ZrC (Fm-3m), dissolved Cr, rich limits set by the pure elements or spontaneous vacancies, ignoring other compounds by RPBE on r2SCAN geometries (remark: the same calculation in r2SCAN missed its lab check; this route is in doubt) → Zr-rich equilibrium activation enthalpy of diffusion via V_Zr, with its most stable site as the zero of energy 9.91 eV, equilibrium activation energy Q for diffusion via Zr vacancies in the C-rich limit, measured from its lowest-energy site 9.03 eV